Compound, Symmetry, System, Functional, Remark, Result
Hf2ZrS4Te2, P-3m1, "neutral Te-on-S antisite (next to 3 Hf), 36-atom cell", r2SCAN+D3(BJ)-ATM, -, density of states within about 0.4 eV of the Fermi energy 0.213 states/eV per atom
anti-NiAs-type NbN, -, "Se incorporated on the N sublattice, 1 out of 18", r2SCAN, -, density of states within about 0.4 eV of the Fermi energy 0.204 states/eV per atom
Co1 Fe1 Ni2, "P4/mmm, No. 123", "neutral Co-site vacancy, 32-atom supercell", PBEsol, -, density of states within about 0.4 eV of the Fermi energy 0.861 states/eV per atom; degree of spin polarisation around E_F -43.73 %; net spin magnetic moment per cell 42.66 Bohr magnetons; highest spin moment of any atom 2.812 Bohr magnetons
Al1 Co1 Ir1 Pt1, "P4mm, No. 99", "Ge incorporated on the Al sublattice, 25% Ge doping", r2SCAN, -, density of states within about 0.4 eV of the Fermi energy 0.458 states/eV per atom; degree of spin polarisation around E_F -40.84 %; net spin magnetic moment per cell 10.23 Bohr magnetons; highest spin moment of any atom 2.215 Bohr magnetons
N6 Nb1 Ti4 Zr1, "P3m1, No. 156", "neutral Zr-on-Nb antisite, 48-atom supercell", PBEsol, "doubtful: the cells may differ in a second way, such as a distortion that only some of them made, so their differences needn't come from the stated change", density of states within about 0.4 eV of the Fermi energy 0.396 states/eV per atom
MnFe2Pd4Ni5, P4/mmm, -, PBEsol, -, density of states within about 0.4 eV of the Fermi energy 0.886 states/eV per atom; degree of spin polarisation around E_F -38.22 %; G_H 92.34 GPa; isotropic Young's modulus in the Voigt–Reuss–Hill (VRH) scheme 241.2 GPa; elastic modulus C11 290.5 GPa; elastic modulus C12 161.1 GPa
Al2 Ga1 Ni1 Rh2 Ti3, "Amm2, No. 38", "neutral Ti-site vacancy (site 2 of 2), 27-atom supercell", PBEsol, -, density of states within about 0.4 eV of the Fermi energy 0.676 states/eV per atom
NbRhPtCu, I-4m2, "Pd substituting for Rh, 1 in 8", LDA, -, density of states within about 0.4 eV of the Fermi energy 0.439 states/eV per atom
P1 S1 Sc4 Se2, "P2/m, No. 10", "neutral Se-site vacancy (site 2 of 2), 32-atom supercell", PBEsol, -, density of states within about 0.4 eV of the Fermi energy 0.459 states/eV per atom
Cr1 Os2 S8 W5, "P1, No. 1", -, TASK, -, density of states within about 0.4 eV of the Fermi energy 0.372 states/eV per atom
Mg4RhAg3, P4/mmm, -, LDA, -, density of states within about 0.4 eV of the Fermi energy 0.291 states/eV per atom
Y6PtTe3S2, C2/m, "Br substituting for Te (site 1 of 2), 1 in 12", HSE03, -, density of states within about 0.4 eV of the Fermi energy 0.372 states/eV per atom
MnGa, R-3m, "Hg substituting for Ga (site 2 of 3), 1 in 13", PBEsol, doubtful, density of states within about 0.4 eV of the Fermi energy 0.835 states/eV per atom; degree of spin polarisation around E_F 6.00 %; net spin magnetic moment per cell 24.18 Bohr magnetons; highest spin moment of any atom 2.353 Bohr magnetons
Ag1 Al5, "P-3m1, No. 164", "Pb incorporated on the Al sublattice (site 1 of 3), 1 out of 20", PBEsol, -, density of states within about 0.4 eV of the Fermi energy 0.389 states/eV per atom
Mg1 Nb1 Pd6, "P4/mmm, No. 123", -, r2SCAN+SOC, -, density of states within about 0.4 eV of the Fermi energy 0.487 states/eV per atom
Pt3 Ru1 Y4, "P4/mmm, No. 123", -, r2SCAN+SOC, -, density of states within about 0.4 eV of the Fermi energy 0.425 states/eV per atom